First-principles data

compound & symmetry & case & theory & remark & result \\
\hline
CuNb2Sb3 & P-4m2, No. 115 & - & DFT-PBEsol & - & density of states within about 0.2 eV of the Fermi level 0.580 states/eV per atom; shear modulus (Hill average) 82.42 GPa; Young's modulus (Hill average) 205.4 GPa; elastic constant C11 207.3 GPa; elastic constant C12 107.0 GPa; elastic constant C13 84.90 GPa \\
ordered Ga0.5In0.5S0.5Se0.5 & R3m, No. 160 & same cell size and shape as ScInSSe & DFT-r2SCAN & - & density of states within about 0.2 eV of the Fermi level 0.067 states/eV per atom \\
Sr2PtCu & R3m, No. 160 & same cell size and shape as Sr2NiCu & DFT-r2SCAN & - & density of states within about 0.2 eV of the Fermi level 0.704 states/eV per atom; mean Fermi velocity 4.510 10⁵ m/s \\
InNiSn & F-43m & - & WC & - & density of states within about 0.2 eV of the Fermi level 0.370 states/eV per atom; mean Fermi velocity 9.277 10⁵ m/s \\
MoIr2Cu & I4/mmm, No. 139 & - & r2SCAN-L & - & density of states within about 0.2 eV of the Fermi level 0.537 states/eV per atom; mean Fermi velocity 5.068 10⁵ m/s \\
Mg3Y2Hf & P4/mmm, No. 123 & - & rSCAN & - & density of states within about 0.2 eV of the Fermi level 0.918 states/eV per atom \\
Ti6O & P-31m & - & DFT-r2SCAN & - & density of states within about 0.2 eV of the Fermi level 0.684 states/eV per atom \\
TiNbSi2 & Immm, No. 71 & - & rev-vdW-DF2 & - & density of states within about 0.2 eV of the Fermi level 0.463 states/eV per atom; mean Fermi velocity 5.468 10⁵ m/s \\
Ti3Ru2Au & P4/mmm & - & DFT-r2SCAN & - & density of states within about 0.2 eV of the Fermi level 0.736 states/eV per atom; Drude plasma energy (mean over directions) 4.061 eV; Drude plasma energy (in the basal plane) 4.367 eV; Drude plasma energy (along c) 3.364 eV; resistivity times mean free path, ρλ (mean over directions) 12.18 10⁻¹⁶ Ω m²; resistivity times mean free path, ρλ (in the basal plane) 11.03 10⁻¹⁶ Ω m² \\
VSnSSe3 & Cm, No. 8 & - & MN15-L & - & density of states within about 0.2 eV of the Fermi level 0.359 states/eV per atom; spin polarisation near the Fermi level 96.18 %; largest spin moment on one atom 1.828 μB \\
HfTiNb8 & Cmmm & - & WC & - & density of states within about 0.2 eV of the Fermi level 1.534 states/eV per atom \\
Pt3Cd & P4/mmm, No. 123 & same cell size and shape as Pt3Au & rev-vdW-DF2 & - & density of states within about 0.2 eV of the Fermi level 1.118 states/eV per atom; mean Fermi velocity 3.539 10⁵ m/s \\
VW3CN3 & P-6m2, No. 187 & - & WC & - & density of states within about 0.2 eV of the Fermi level 0.435 states/eV per atom \\
ZrSn5O3 & P31m, No. 157 & - & DFT-r2SCAN & doubtful & density of states within about 0.2 eV of the Fermi level 0.433 states/eV per atom \\
Ga4N3As & P3m1, No. 156 & under biaxial strain of +1.5% in the (10-10) plane & DFT-PBEsol & - & density of states within about 0.2 eV of the Fermi level 0.147 states/eV per atom; mean in-plane stress, positive in tension 3.777 GPa \\
PtNiSi & P3m1, No. 156 & +3.6% [1-100] uniaxial strain, lateral dimensions fixed & HSEsol & - & density of states within about 0.2 eV of the Fermi level 0.305 states/eV per atom; energy relative to the unstrained cell 15.72 meV/atom; uniaxial stress, positive in tension 10.12 GPa \\
NbRh2Al3 & P4/mmm, No. 123 & - & DFT-HSE06 & - & density of states within about 0.2 eV of the Fermi level 0.285 states/eV per atom \\
AuPd4In & P3m1, No. 156 & - & DFT (LDA) & - & density of states within about 0.2 eV of the Fermi level 1.011 states/eV per atom \\
HoCo3B2 & P6/mmm & +3% uniaxial strain along [11-20] & OFR2 & doubtful & density of states within about 0.2 eV of the Fermi level 0.576 states/eV per atom; spin polarisation near the Fermi level -25.70 % \\
W2GaC & P63/mmc, No. 194 & - & DFT (LDA) & - & density of states within about 0.2 eV of the Fermi level 0.519 states/eV per atom \\
Rh3NiGa2 & P2/m, No. 10 & same cell size and shape as Rh3PtGa2 & DFT-PBEsol & - & density of states within about 0.2 eV of the Fermi level 0.965 states/eV per atom; spin polarisation near the Fermi level -6.89 %; largest spin moment on one atom 0.196 μB \\
RbAgSeTe2 & C2/c, No. 15 & - & SCAN+rVV10 & - & density of states within about 0.2 eV of the Fermi level 0.170 states/eV per atom \\
NiCuAg3 & Cm & at 4 GPa & DFT-PBEsol & - & density of states within about 0.2 eV of the Fermi level 0.422 states/eV per atom \\
ZrTe & P-6m2 & +2.4% biaxial strain in the (10-10) plane & rSCAN & - & density of states within about 0.2 eV of the Fermi level 0.131 states/eV per atom; energy relative to the unstrained cell 14.81 meV/atom; mean in-plane stress, positive in tension 4.133 GPa \\
MgZr3 & I4/mmm, No. 139 & (001)-plane biaxial strain: +1.5%, cell clamped out of plane & DFT-HSE06 & doubtful: the average over energy may be far from the value at the Fermi level itself, and can even change the other way & density of states within about 0.2 eV of the Fermi level 0.598 states/eV per atom \\
Sb2Ga2PAs3 & Pmm2 & - & DFT (LDA) & - & density of states within about 0.2 eV of the Fermi level 0.485 states/eV per atom \\
ScIr2In & Fm-3m & on the lattice of ScNi2In & HISS & - & density of states within about 0.2 eV of the Fermi level 0.072 states/eV per atom \\
SrNiP & P-6m2 & on the lattice of SrPtP & DFT (LDA) & - & density of states within about 0.2 eV of the Fermi level 0.774 states/eV per atom; mean Fermi velocity 3.683 10⁵ m/s \\
BaPd2P2 & I4/mmm, No. 139 & - & optB88-vdW & - & density of states within about 0.2 eV of the Fermi level 0.694 states/eV per atom \\
Ag2CuAl & Imm2, No. 44 & - & DFT-r2SCAN & - & density of states within about 0.2 eV of the Fermi level 0.265 states/eV per atom; mean Fermi velocity 10.83 10⁵ m/s; Drude plasma energy (mean over directions) 8.018 eV; resistivity times mean free path, ρλ (mean over directions) 9.294 10⁻¹⁶ Ω m² \\
HfVS4 & P2/m, No. 10 & - & vdW-DF-C09 & - & density of states within about 0.2 eV of the Fermi level 0.479 states/eV per atom; spin polarisation near the Fermi level 79.65 %; largest spin moment on one atom 1.066 μB \\
In3Al2N3As2 & R3m, No. 160 & - & BLYP & doubtful & density of states within about 0.2 eV of the Fermi level 0.141 states/eV per atom \\